With r2SCAN ΔSCF on r2SCAN+rVV10 geometries, we obtain for a C atom (in C11H10Co2O5; bonded to 2 C and 2 Co) of the adsorbed product of the step CCTBA → CO* + C11H10Co2O5* (CCTBA dissociates at its Co-C bond) on clean (111) surface of aluminum (coverage 0.91 per nm²) (remark: its lab check passed, but had no case like this; the product may have lower forms; a charge-transfer final state, so the main line may lie higher) a C 1s BE (vs. E_F, one-point calibration to experiment) of 284.25 eV. With r2SCAN ΔSCF on r2SCAN+rVV10 geometries, we obtain for a C atom (in C6H16N2Ti; bonded to 3 H and N; 2.3 Å above the adsorbate-free surface's top heavy atom) of the adsorbed product of the step O-H* + O-Ti(NEtMe)3* → (O)2Ti(NEtMe)2* + HNEtMe (earlier: Ti(NEtMe)4 binds at O-H and loses NEtMe as HNEtMe) on hydroxylated anatase TiO2(001), with 4.7 terminal OH per nm² (coverage 0.78 per nm²) (remark: its lab check passed, but had no case like this; the real surface's full reconstruction is left out; the product may have lower forms) a BE(C 1s) relative to E_vac of the surface prior to adsorption (single-line experimental calibration) of 291.04 eV. Calculations on a C atom (in C12H29N3Ta; bonded to N and 3 C) of the adsorbed product of the step O-H* + Ta(NtBu)(NEt2)3 → O-Ta(NtBu)(NEt2)2* + HNEt2 on hydroxylated h-La₂O₃(0001) with 10.0 OH nm⁻² (coverage 0.83 per nm²) with PBEsol ΔSCF on r2SCAN+rVV10 geometries (remark: its lab check passed, but had no case like this; one of several forms of this termination; the surface is metastable, as it has a lower form; the product may have lower forms; a little less sure, as it converged slowly) yield a BE(C 1s) relative to E_vac of the surface prior to adsorption (single-line experimental calibration) of 289.49 eV. With PBEsol ΔSCF on r2SCAN+rVV10 geometries, we obtain for a C atom (bonded to H, 2 C and Ru, and to Ni of the surface) of intact adsorbed RuCp2 on clean (010) face of orthorhombic NiSi (Pnma, shortest axis b) (coverage 0.89 per nm²) (remark: its lab check passed, but had no case like this; the thin slab distorts; the surface is metastable, as it has a lower form; partly dissociated, with a bond stretched by over 18%) a C 1s BE (vs. E_F, one-point calibration to experiment) of 284.80 eV. Calculations on a C atom (in C4H10GaO3; bonded to 2 H, O and C) of the adsorbed product of the step O-GaEt2* + O3 → O-GaEt(CH2CH2-OOOH)* (earlier: GaEt3 binds at O-H and loses Et as C2H6) on α-cristobalite SiO₂ (101) with silanol number α_OH = 4.9 nm⁻² (single silanols) (coverage 0.61 per nm²) with PBEsol ΔSCF on r2SCAN+rVV10 geometries (remark: its lab check passed, but had no case like this; the product may have lower forms) yield a BE(C 1s) relative to E_vac of the surface prior to adsorption (single-line experimental calibration) of 291.60 eV. Calculations on a C atom (bonded to 3 H and Al; one of 3 alike) of intact adsorbed AlMe3 on TiN(111) with NH adsorbed at 100% of the lattice positions that the next N atoms would occupy (coverage 1.08 per nm²) with RPBE ΔSCF on r2SCAN+rVV10 geometries (remark: its lab check passed, but had no case like this; an idealized termination; the hole is probably overscreened in this small cell) yield a C 1s BE (vs. E_F, one-point calibration to experiment) of 283.74 eV. Calculations on a C atom (bonded to 3 H and N; one of 4 alike) of intact adsorbed Zr(NEtMe)4 on pristine (1̄11) facet of m-ZrO₂ (coverage 0.75 per nm²) with r2SCAN ΔSCF on r2SCAN+rVV10 geometries (remark: its lab check passed, but had no case like this) yield a BE(C 1s) relative to E_vac of the surface prior to adsorption (single-line experimental calibration) of 290.11 eV. With HSE06 ΔSCF on r2SCAN+rVV10 geometries, we obtain for a C atom (in C2H6ClSi; bonded to 3 H and Si; C-Si 1.83 Å) of reacted SiMe2Cl2 (split into C2H6ClSi (on O) and Cl (on Al)) on Al₂O₃(0001) (α phase, clean surface) (coverage 0.73 per nm²) (remark: its lab check passed, but had no case like this; other products may be lower) a BE(C 1s) relative to E_vac of the surface prior to adsorption (single-line experimental calibration) of 288.58 eV. With PBEsol ΔSCF on r2SCAN+rVV10 geometries, we obtain for a C atom (in C2H6N; bonded to 3 H and N; one of 2 alike) of the adsorbed product of the step Ti(NMe2)4 → Ti(NMe2)3* + NMe2* on unpassivated silicon (100) in the p(2×2) tilted-dimer structure (coverage 0.85 per nm²) (remark: its lab check passed, but had no case like this; the product may have lower forms) a BE(C 1s) relative to E_vac of the surface prior to adsorption (single-line experimental calibration) of 290.45 eV. With RPBE ΔSCF on r2SCAN+rVV10 geometries, we obtain for a C atom (bonded to 3 H and N; one of 8 alike) of intact adsorbed Ti(NMe2)4 on clean (110) surface of tungsten (coverage 0.88 per nm²) (remark: its lab check passed, but had no case like this; at best metastable, as a reacted form is lower; the hole is probably overscreened in this small cell; a charge-transfer final state, so the main line may lie higher) a C 1s BE (vs. E_F, one-point calibration to experiment) of 286.10 eV. Calculations on a C atom (in CH3; bonded to 3 H, and to Si of the surface) of reacted InMe3 (split into CH3In (on Ge and Si), CH3 (on Ge) and CH3 (on Si)) on uncovered (100) face of Si₀.₅Ge₀.₅, reconstructed into asymmetric dimers with primitive (2×2) periodicity (coverage 0.82 per nm²) with PBEsol ΔSCF on r2SCAN+rVV10 geometries (remark: its lab check passed, but had no case like this; one random arrangement of the alloy; other products may be lower) yield a BE(C 1s) relative to E_vac of the surface prior to adsorption (single-line experimental calibration) of 288.87 eV. With PBEsol ΔSCF on r2SCAN+rVV10 geometries, we obtain for a C atom (in C4H13N2OSn; bonded to 3 H and N; one of 4 alike) of the adsorbed product of the step O-Sn(NMe2)3* + H2O → O-Sn(NMe2)2(OH)* + HNMe2 (earlier: Sn(NMe2)4 binds at O-H and loses NMe2 as HNMe2) on hydroxylated (0001) surface of wurtzite ZnO with 5.6 bridging OH groups per nm² (coverage 0.92 per nm²) (remark: its lab check passed, but had no case like this; the slab has an unscreened polarization field; the slab's own field lowers the top's lines by roughly 0.2 eV against the substrate's; the product may have lower forms) a BE(C 1s) relative to E_vac of the surface prior to adsorption (single-line experimental calibration) of 288.76 eV.